First-principles data

Crystal; Symmetry; System; observed; Method; Remark; Result
InAlPAs; Pmm2; +1.5% uniaxial strain along [001]; -; GW (G0W0@LDA); -; calculated minimum direct band gap 1.424 eV
CSe2; Pnma; -; -; mBEEF; -; calculated minimum direct band gap 2.485 eV
AlHgCuSe₃; #8; -; -; B3LYP; -; calculated minimum direct band gap 1.247 eV
post-perovskite PtCaO₃; -; -; -; r2SCAN0; -; calculated minimum direct band gap 4.139 eV
KB₃S₅; #1; -; -; HSE06; -; calculated minimum direct band gap 3.639 eV
Zn₄Mg₃Se₇; #160; -; -; HSE06; -; "calculated minimum direct band gap 2.560 eV; harmonic mean of the directional hole effective masses 0.460 mₑ"
Al₆N₅As; #146; -; -; HSE06; -; "calculated minimum direct band gap 3.237 eV; harmonic mean of the directional hole effective masses 0.862 mₑ"
CdSiP₂ (cadmium silicon phosphide); #122; uniaxial strain ε = -1.6% along [110]; unstrained CdSiP2 (chalcopyrite, I-42d): smallest direct gap = 2.65 eV (293 K, thermoreflectance), hole mass = 0.7 m_e; HSE06; -; "calculated minimum direct band gap 2.080 eV; harmonic mean of the directional hole effective masses 0.311 mₑ; elastic strain energy 1.914 meV per atom; uniaxial stress σ (positive in tension) -1.814 GPa"
Pt3S2Te2Se2; -; sheet, +1% biaxial strain in its plane; -; PBE0@PBE; -; calculated minimum direct band gap 2.051 eV
Cd4HgSe5; I-4; -; -; LDA; doubtful: the gap is so narrow that the bands may be crossed or inverted; calculated minimum direct band gap 0.096 eV
GaCuSi₂O₆; #146; ε_biax = -1% in the (0001) plane; -; PBEsol; -; calculated minimum direct band gap 0.662 eV
BiCsSSe; #160; +1.6% (0001) biaxial strain, out-of-plane dimension fixed; -; TASK; -; calculated minimum direct band gap 2.427 eV
PdNa₂O₃; #12; -; -; CAM-B3LYP; -; calculated minimum direct band gap 6.134 eV
C16H8N2; P-1; at 1.5 GPa; -; r2SCANh; -; calculated minimum direct band gap 2.066 eV
C₃H₆NSb; #15; under an applied pressure of 3 GPa; -; HSE06+D3(BJ); -; calculated minimum direct band gap 4.164 eV
C₁₄H₁₂O₈S₄; #2; under an applied pressure of 3 GPa; -; HSE06+D3(BJ); -; calculated minimum direct band gap 1.538 eV
Zn₂CdMgS₄; #121; ε_biax = +1.5% in the (001) plane; -; HSE06; -; "calculated minimum direct band gap 3.113 eV; harmonic mean of the directional hole effective masses 0.623 mₑ; elastic strain energy 1.986 meV per atom; mean biaxial stress (tension positive) 1.019 GPa"
C₂F₆Br₅SeTa; #36; -; -; HSE06+D3(BJ); -; calculated minimum direct band gap 3.176 eV
LuCsCl₂Br₂; #160; under an applied pressure of 0.5 GPa; -; rev-vdW-DF2; -; calculated minimum direct band gap 4.325 eV
B8 magnesium telluride; -; uniaxial strain ε = +0.5% along [1-100]; unstrained MgTe (zincblende, F-43m): band gap = 3.4 eV (direct, low temperature); HSE06; -; "calculated minimum direct band gap 2.708 eV; harmonic mean of the directional hole effective masses 0.308 mₑ; elastic strain energy 0.140 meV per atom; uniaxial stress σ (positive in tension) 0.317 GPa"
K₂Te₅; #12; -; -; HSE12s; -; calculated minimum direct band gap 1.068 eV
C₄H₁₂I₄N₂; #2; under an applied pressure of 3 GPa; -; HSE06+D3; -; "calculated minimum direct band gap 2.703 eV; harmonic mean of the directional hole effective masses 1.142 mₑ"
Sr₂As₂O₂Se₃; #12; -; -; r2SCAN; -; calculated minimum direct band gap 1.251 eV
C₅H₈Te₃; #15; under an applied pressure of 2 GPa; -; HSE06+D3; -; "calculated minimum direct band gap 1.319 eV; harmonic mean of the directional hole effective masses 0.980 mₑ"